{"compound": "CH2OH on F-precovered Ru(0001) (11.8 F/nm²)", "system": "1.02 nm² of surface per periodic cell", "method": "rev-vdW-DF2", "remark": "the layer rearranges into a higher form than its reference, and a lower one may exist", "d_min(C–Ru), adsorbate C to surface Ru [Å]": 2.14, "d_min(O–Ru), adsorbate O to surface Ru [Å]": 2.19, "C–H bond distance in the adsorbate [Å]": 1.10, "C–O bond distance in the adsorbate [Å]": 1.44, "O–H bond distance in the adsorbate [Å]": 1.01}